Simulation summary

## Al2 As4 In3 P1 (#44)
DFT (PBEsol) results
vL (polycrystal): 4.730 km s⁻¹
vt (polycrystal): 2.585 km s⁻¹
θD from elastic constants: 292.3 K

## zinc selenogallate (#227)
DFT (r2SCAN) results
vL (polycrystal): 4.500 km s⁻¹
vt (polycrystal): 2.328 km s⁻¹
θD from elastic constants: 277.8 K

## Fe5 Pd1 Pt4 (#10)
DFT (r2SCAN) results
vL (polycrystal): 4.782 km s⁻¹
vt (polycrystal): 2.439 km s⁻¹
θD from elastic constants: 338.7 K

## Co2Cu5 (C2/m)
DFT (PBEsol) results
vL (polycrystal): 5.470 km s⁻¹
vt (polycrystal): 2.778 km s⁻¹
θD from elastic constants: 416.3 K